Calculated properties

| Crystal | Space group | Theory | Remark | Excess enthalpy over a mechanical mixture of I4/mmm BaSrCuO2Se and I4/mmm BaSrPdO2Se [meV per atom] |
|---|---|---|---|---|
| Ba2Sr2CuPdO4Se2 | I-4m2 | vdW-DF3-opt1 | doubtful: the cell and its end members may not have kept one structure | -1.560 |